Computed values

1. francium potassium nickel fluoride (Fr₂KNiF₆) in I4/mmm, #139: hybrid DFT (HSE06) theoretical band-gap energy 3.1 eV
2. potassium holmium yttrium oxide (K₃Ho₂YO₆) in C2/m, #12: DFT (r2SCAN) (remark: 4f levels left out) theoretical band-gap energy 4.5 eV
3. CdIn₄As₄S in R3m, #160: hybrid DFT (HSE06) theoretical band-gap energy 0.5 eV
4. vanadium oxide (V₉O₁₇) in P1, #1: r2SCAN+U theoretical band-gap energy 0.1 eV
5. Sr₅As₃H in P6₃/mcm, #193: hybrid DFT (HSE06) theoretical band-gap energy 1.2 eV
6. Co-Ni-Pd compound Co₂Ni₅Pd in Immm, #71: hybrid DFT (HSE06) theoretical band-gap energy 0.0 eV
7. magnesium zinc sulfide (Mg₃ZnS₄) in P4̄3m, #215: hybrid DFT (HSE06) theoretical band-gap energy 4.1 eV
8. Mg₂AsPO₇ in Cm, #8: hybrid DFT (HSE06) theoretical band-gap energy 6.2 eV
9. CsYCoCl6 in C2: hybrid DFT (HSE06) theoretical band-gap energy 4.6 eV
10. Zn₂Ge₂As₃P in C2, #5: hybrid DFT (HSE06) theoretical band-gap energy 1.4 eV
11. rubidium lead bromide (RbPb₃Br₇) in C2/m, #12: hybrid DFT (HSE06) theoretical band-gap energy 3.3 eV
12. V₆GeSi in Pm3̄, #200: DFT (r2SCAN) theoretical band-gap energy 0.0 eV
13. cesium rhodium fluoride (Cs₂RhF₆) in I4/mmm, #139: DFT (r2SCAN) theoretical band-gap energy 0.5 eV
14. UOCl in R3̄m, #166: hybrid DFT (HSE06) theoretical band-gap energy 0.3 eV
15. Fe₃O₂F₄ in Pm, #6: hybrid DFT (HSE06) theoretical band-gap energy 1.5 eV
16. LiEu₃SiO₄Cl₃ in Pmna, #53: DFT (r2SCAN) theoretical band-gap energy 0.8 eV